We ran harmonic transition-state theory on optB88-vdW//rev-vdW-DF2 on the reaction Al(N(CH3)2)3* → Al(N(CH3)2)2* + N(CH3)2* on Al/Sc-terminated Al3Sc(111) precovered with 2.0 Me-amd per nm² (2.03 nm² cell, Me-amd: N,N'-dimethylacetamidinate) (remark: the same calculation in rev-vdW-DF2 missed its lab check on clean surfaces' barriers; may be too fast, as any rise to the separated fragments isn't counted) and found that its log10 of the forward rate constant in s⁻¹ at 200 °C is 5.3, its log10 of the forward rate constant in s⁻¹ at 300 °C is 6.7, its log10 of the forward rate constant in s⁻¹ at 400 °C is 7.6 and its log10(sr) at 300 °C, with sr the reactive sticking coefficient without blocking by the layer is 0.0. When the reaction Ni(iPr-amd)2* → Ni(CH3CH(CH3)NC(CH3)NC(CH3)CH3)(iPr-amd)* + H* on Al/Ni-terminated NiAl(110) precovered with 21.9 Ni per nm² (1.64 nm² cell, iPr-amd: N,N'-diisopropylacetamidinate) is calculated with harmonic transition-state theory on RPBE//rev-vdW-DF2 (remark: may include the slab's own magnetism; the program warned about an electronic state; may be too fast, as any rise to the separated fragments isn't counted), the log10 of the forward rate constant in s⁻¹ at 200 °C is 0.8, the log10 of the forward rate constant in s⁻¹ at 300 °C is 2.9, the log10 of the forward rate constant in s⁻¹ at 400 °C is 4.4 and the log10 of the reactive uptake coefficient per gas-surface collision at T = 300 °C is -8.6. When the reaction Hf(cyclo[CCHCHCHCH])(NH)Cl* → Hf(cyclo[CCHCHCHCH])(NH)* + Cl* on Hf/N-terminated HfN(100) is calculated with harmonic transition-state theory on RPBE//rev-vdW-DF2, the log10 of the forward rate constant in s⁻¹ at 200 °C is 3.5, the log10 of the forward rate constant in s⁻¹ at 300 °C is 5.2, the log10 of the forward rate constant in s⁻¹ at 400 °C is 6.3 and the log10 of the reverse rate constant in s⁻¹ at 300 °C, per site at unit coverages is 7.0. We ran harmonic transition-state theory on RPBE//rev-vdW-DF2 on the reaction CoCp(CO)2* → CoCp(CO)* + CO* on Si-terminated CoSi2(111) precovered with 8.1 H per nm² (A = 1.49 nm²) (remark: the layer has a lower arrangement that the search missed; may be too fast, as any rise to the separated fragments isn't counted; the reactant is unbound in this method, so this means little) and found that its log10 of the forward rate constant in s⁻¹ at 200 °C is 3.3, its log10 of the forward rate constant in s⁻¹ at 300 °C is 4.8 and its log10 of the forward rate constant in s⁻¹ at 400 °C is 5.9. We ran harmonic transition-state theory on r²SCAN+rVV10//rev-vdW-DF2 on the reaction Ru(C6H6)(chd)* → Ru(chd)* + C6H6* on Ru(10-15) precovered with 5.9 NH per nm² (1.69 nm² cell, chd: 1,3-cyclohexadiene) (remark: the same calculation in rev-vdW-DF2 missed its lab check on clean surfaces' barriers; the layer rearranges into a higher form than its reference, and a lower one may exist; the search may have missed a lower arrangement of the layer; may be too fast, as any rise to the separated fragments isn't counted) and found that its log10 of the forward rate constant in s⁻¹ at 200 °C is 9.5, its log10 of the forward rate constant in s⁻¹ at 300 °C is 10.2, its log10 of the forward rate constant in s⁻¹ at 400 °C is 10.7 and its log10(sr) at 300 °C, with sr the reactive sticking coefficient without blocking by the layer is 0.0. We ran harmonic transition-state theory on optB88-vdW//rev-vdW-DF2 on the surface reaction AlH2(Me-amd)(ads) → AlH2(ads) + Me-amd(ads) on Al/Ru-terminated RuAl(110) (Me-amd: N,N'-dimethylacetamidinate) (remark: the same calculation in rev-vdW-DF2 missed its lab check on barriers; only an estimate, as no saddle converged; further bonds break past the saddle) and found that its log10 of the forward rate constant in s⁻¹ at 200 °C is -7.6, its log10 of the forward rate constant in s⁻¹ at 300 °C is -4.6, its log10 of the forward rate constant in s⁻¹ at 400 °C is -2.5, its log10 of the reverse rate constant in s⁻¹ at 300 °C, per site at unit coverages is 4.5 and its log10 of the reactive uptake coefficient per gas-surface collision at T = 300 °C is 0.0. We ran harmonic transition-state theory on optB88-vdW//rev-vdW-DF2 on the reaction TaBr* → Ta* + Br* on Al-terminated Al3Ta(110) precovered with 9.3 C per nm² (1.4 nm² cell) (remark: the same calculation in rev-vdW-DF2 missed its lab check on clean surfaces' barriers; the surface itself rearranges; an adsorbed state may be short-lived; the layer has a lower arrangement that the search missed; the search may have missed a lower arrangement of the layer; may include a further rebuilding of the surface) and found that its log10 of the forward rate constant in s⁻¹ at 200 °C is -2.5, its log10 of the forward rate constant in s⁻¹ at 300 °C is 0.1 and its log10 of the forward rate constant in s⁻¹ at 400 °C is 1.9. We ran harmonic transition-state theory on rev-vdW-DF2 on the reaction cyclo[CH2CH2CHCHCH]* → CpH* + H* on Al-terminated D023-ZrAl3(110) (remark: this method missed its lab check on barriers) and found that its log10 of the forward rate constant in s⁻¹ at 200 °C is 2.5, its log10 of the forward rate constant in s⁻¹ at 300 °C is 4.4, its log10 of the forward rate constant in s⁻¹ at 400 °C is 5.7 and its log10 of the reverse rate constant in s⁻¹ at 300 °C, per site at unit coverages is 5.9. We ran harmonic transition-state theory on r²SCAN+rVV10//rev-vdW-DF2 on splitting of CF3C(O)2CHC(CF3)O* into co-products CHC(CF3)O* and CF3C(O)O* on the (100) face of rhodium (remark: the same calculation in rev-vdW-DF2 missed its lab check on barriers) and found that its log10 of the forward rate constant in s⁻¹ at 200 °C is 6.8, its log10 of the forward rate constant in s⁻¹ at 300 °C is 8.0, its log10 of the forward rate constant in s⁻¹ at 400 °C is 8.9 and its log10 of the reverse rate constant in s⁻¹ at 300 °C, per site at unit coverages is -1.5. We ran harmonic transition-state theory on r²SCAN+rVV10//rev-vdW-DF2 on Ir(acac)(CO)2* → Ir(CO)2* + acac* on Ir(111) with 5.0 O per nm² preadsorbed (1.61 nm² cell, acac: acetylacetonate) (remark: the same calculation in rev-vdW-DF2 missed its lab check on clean surfaces' barriers; only an estimate, as no saddle converged; may be too fast, as any rise to the separated fragments isn't counted) and found that its log10 of the forward rate constant in s⁻¹ at 200 °C is 2.3, its log10 of the forward rate constant in s⁻¹ at 300 °C is 4.3, its log10 of the forward rate constant in s⁻¹ at 400 °C is 5.6 and its log10(sr) at 300 °C, with sr the reactive sticking coefficient without blocking by the layer is 0.0. We ran harmonic transition-state theory on rev-vdW-DF2 on the reaction NiCp2* + H* → Ni(Cp)* + CpH* on Ni/Si-terminated NiSi(111) precovered with 2.6 H per nm² (A = 1.54 nm²) (remark: this method missed its lab check on clean surfaces' barriers; the layer rearranges into a higher form than its reference, and a lower one may exist; the path may rise further; the barrier may be too low, as DFT didn't follow the whole path; only an estimate, as no saddle converged; may be too fast, as any rise to the separated fragments isn't counted) and found that its log10 of the forward rate coefficient in s⁻¹ per surface site at 200 °C, for unit coverages of the reactants is 3.5, its log10 of the forward rate coefficient in s⁻¹ per surface site at 300 °C, for unit coverages of the reactants is 5.1 and its log10 of the forward rate coefficient in s⁻¹ per surface site at 400 °C, for unit coverages of the reactants is 6.3. When the reaction Mo((CH3)3CN)2Cl2* → Mo((CH3)3CN)Cl2* + (CH3)3CN* on Mo(110) precovered with 14.3 Zn per nm² (A = 1.75 nm²) is calculated with harmonic transition-state theory on r²SCAN+rVV10//rev-vdW-DF2 (remark: the same calculation in rev-vdW-DF2 missed its lab check on clean surfaces' barriers; an adsorbed state may be short-lived; the barrier may be far too high, as the top wasn't joined to the reactant; no saddle, as the path falls straight to the products; may be too fast, as any rise to the separated fragments isn't counted), the log10 of the forward rate constant in s⁻¹ at 200 °C is 1.1, the log10 of the forward rate constant in s⁻¹ at 300 °C is 3.1 and the log10 of the forward rate constant in s⁻¹ at 400 °C is 4.4.